Q: What does r²SCAN-D4//ωB97X-D3(BJ) give for the gas-phase dissociation SbH3 → SbH2 + H (remark: not checked against measurements)?
A: The BDE at 0 K is 2.73 eV.

Task: estimate the PBEsol ΔSCF on HSE06 geometries result for an N atom (bonded to 1 Si at 1.91 Å and 3 Ga at 1.97 to 2.17 Å; 5.1 Å from the defect's centre; 0.6 Å into the Al0.25Ga0.75N from the interface at the N face (000-1) of Al0.25Ga0.75N) at an N vacancy (charge +3; 2.3 Å into the amorphous Si3N4 from the interface at the N face (000-1) of Al0.25Ga0.75N) in a stack of Si<sub>3</sub>N<sub>4</sub> on polar-face Al<sub>0.25</sub>Ga<sub>0.75</sub>N (remark: atoms' shifts narrowly missed their lab check; one small model of the interface; includes a wider rearrangement of the stack).
Answer: ΔE<sub>B</sub>(N 1s) with respect to the mean E<sub>B</sub> inside the Al<sub>0.25</sub>Ga<sub>0.75</sub>N without the defect 1.28 eV, N 1s initial-state shift with respect to the average binding energy in the interior of the Al<sub>0.25</sub>Ga<sub>0.75</sub>N without the defect 1.57 eV and final-state shift ΔE<sub>fin</sub>(N 1s) relative to the defect-free Al<sub>0.25</sub>Ga<sub>0.75</sub>N interior mean -0.29 eV

Q: What does ωB97X-D3(BJ) give for gaseous NF3 (name: nitrogen trifluoride)?
A: The harmonic frequency 1 of 6 (lowest to highest) is 513 cm^-1, the harmonic frequency 2 of 6 (lowest to highest) is 515 cm^-1, the harmonic frequency 3 of 6 (lowest to highest) is 681 cm^-1, the harmonic frequency 4 of 6 (lowest to highest) is 968 cm^-1, the harmonic frequency 5 of 6 (lowest to highest) is 968 cm^-1 and the harmonic frequency 6 of 6 (lowest to highest) is 1097 cm^-1.

Task: estimate the r²SCAN+rVV10 result for polar orthorhombic (Pca21) HfO2 with Gd on 12.5% of the cation sites, Ge on 6.25% of the cation sites and compensating vacancies on 3.12% of the O sites (stress-free, one quasi-random Hf26Gd4Ge2O62 cell).
Answer: effective coordination number of oxygen 3.1 and average length of bonds to O 2.099 Å